Simulation summary

| formula | system | functional | ¹⁴N isotropic hyperfine coupling constant [MHz] | dipolar hyperfine coupling T of ¹⁴N (A∥ = A_iso + 2T) [MHz] | C_Q(¹⁴N) [MHz] | net spin within the atom's Voronoi cell [electrons] |
|---|---|---|---|---|---|---|
| wurtzite aluminium nitride | boron replacing aluminum neighboring lithium replacing aluminum, charge -1, spin 1/2, about C1 symmetry, nucleus: N with 1 B at 1.67 Å and 3 Al at 1.93 to 1.94 Å, 2.5 Å from the atom with the most spin | PBEsol on HSE06 geometries | 12.3 | 5.44 | 1.54 | 0.104 |